Compound  Case  Theory  Remark  qTS(F) of the reacting atom (Bader) [e]
Ru(10-10) at a terrace loading of 4.4 F/nm²  etch step *RuF2 + *F → RuF3(g) (the Ru is an adatom, and takes F from the terrace), in-plane supercell area: 0.92 nm2  r2SCAN+rVV10  its electronic state is in doubt; r2SCAN+rVV10's magnetism here may be an artefact  -0.64